Task: estimate the PBE0@PBE result for Na3Y3Se5S in Cm (at 1 GPa).
Answer: calculated band gap 3.5 eV

Task: estimate the DFT (PBEsol) result for Al2GeO7Si in #8.
Answer: calculated band gap 3.7 eV

Task: estimate the DFT (PBEsol) result for O6RuSr2Ti in #123 (-2.4% biaxial strain parallel to (100)).
Answer: calculated band gap 0.0 eV

Task: estimate the DFT (PBEsol) result for Sr2HfSnS6 in P4/mmm (at 2.5 GPa).
Answer: calculated band gap 0.0 eV

Task: estimate the HSE06@PBE result for Li5AgCl6 in P-3m1.
Answer: calculated band gap 5.0 eV

Q: What does RPBE give for CaCl2 in Fm-3m (+2.25% shear strain between [110] and [001])?
A: The calculated band gap is 5.0 eV.
Experiment gives unstrained CaCl2 (Pnnm) a band gap of 10.5 eV (single crystal, XPS and quantum yield).

Q: What does WC give for HgZnS2 in P3m1 (+3% biaxial strain in the (11-20) plane)?
A: The calculated band gap is 0.0 eV.

Task: estimate the rSCAN result for BNi6Si2 in #189 (-1% biaxial strain parallel to (0001)).
Answer: calculated band gap 0.0 eV

Task: estimate the HSEsol result for AgAlSSe in #160 (+3% biaxial strain parallel to (0001)).
Answer: calculated band gap 0.2 eV

Task: estimate the DFT (LDA) result for Mo2SSe2Te in P3m1 (+2.25% shear strain between [11-20] and [0001]).
Answer: calculated band gap 0.4 eV

Q: What does HSE06+D3(BJ) give for SnSi4C5 in R3m?
A: The calculated band gap is 1.9 eV.

Q: What does DFT (r2SCAN) give for layered hexagonal AlN in P63/mmc (+1.5% biaxial strain in the (10-10) plane, other dimensions held)?
A: The calculated band gap is 3.8 eV.
Experimentally, unstrained AlN (wurtzite, P63mc) has a band gap of 6.2 eV (300 K, direct).